Computed values

Crystal	Space group	Case	Theory	Remark	Result	observed
Pb2ZrS5Se	P3m1	in the ZrSn2S5Se lattice	HSE06+D3(BJ)	-	calculated bandgap energy 0.39 eV	-
Fe6BSiGe	P-6	-	HSE06 hybrid DFT	-	ΔHf -0.10 eV per atom	-
Cd2GeTe4	I-4	in the Hg2GeTe4 lattice	HSEsol	-	lowest optical-branch frequency at the BZ center (negative for an imaginary mode) 44.97 cm-1	-
PdRb2F5	P4/mmm	-	HSE06 hybrid DFT	without LO-TO splitting	highest phonon wavenumber at q = 0 (without LO–TO splitting) 541 cm-1	-
ordered CuGaSe1.5S0.5	C2	external pressure of 2 GPa	evGW0@r2SCAN	-	calculated min. direct gap 1.263 eV	CuGaSe1.5S0.5 (alloy, I-42d) at ambient pressure: optical gap = 1.67 eV (absorption)
ZrAuGa	F-43m	+1.5% uniaxial strain along [001]	HSE06 hybrid DFT	-	calculated min. direct gap 0.949 eV	-
MgCsI3	P63/mmc	-	vdW-DF-cx	-	mean atomic volume 40.1 Å³ per atom	-
SnCuLaS3	P21/m	biaxially strained by +2% in the (001) plane, cell otherwise fixed	vdW-DF-cx	-	strain energy 5.221 meV per atom; mean in-plane normal stress in the tension-positive convention 1.692 GPa	-
AgSbS	C2/m	external pressure of 1.5 GPa	PET-MAD-S 1.6+D3(BJ) (machine-learned potential)	without LO-TO splitting	highest phonon wavenumber at q = 0 (without LO–TO splitting) 284 cm-1	-
PtAu5	P4/mmm	-	GGA-PBEsol	-	mean atomic volume 16.6 Å³ per atom	-
half-Heusler SnCoV	-	-	DFT-LDA	-	mean atomic volume 15.2 Å³ per atom	-
TlRb2CsCl4	I4/mmm	-	PET-OMat-S+D3(BJ) (machine-learned potential)	-	polycrystalline shear modulus in the Voigt-Reuss-Hill approximation 7.37 GPa; Hill Young's modulus EH 19.25 GPa; second-order elastic constant C11 38.84 GPa; second-order elastic constant C12 4.95 GPa; second-order elastic constant C13 5.37 GPa; second-order elastic constant C33 40.21 GPa	-
ordered Si0.5Ge0.5	Fmmm	biaxially strained by -0.5% in the (001) plane	PET-OMAD-S (machine-learned potential)	-	mean atomic volume 22.4 Å³ per atom	-
chalcopyrite ZnGeAs2	I-42d	-	GW (G0W0@r2SCAN)	-	calculated bandgap energy 1.16 eV	band gap = 1.16 eV (thermal gap, extrapolated to 0 K, conductivity)
NiCo4Sc5	P4/mmm	ε_[100] = +1.6%, uniaxial	r2SCAN meta-GGA	-	mean atomic volume 15.7 Å³ per atom	-
ordered Mg1.5Zn0.5SiO4	R-3m	-	GGA-PBEsol	-	polycrystalline shear modulus in the Voigt-Reuss-Hill approximation 107.6 GPa; Hill Young's modulus EH 270.7 GPa; second-order elastic constant C11 334.4 GPa; second-order elastic constant C12 121.5 GPa; second-order elastic constant C13 105.9 GPa	-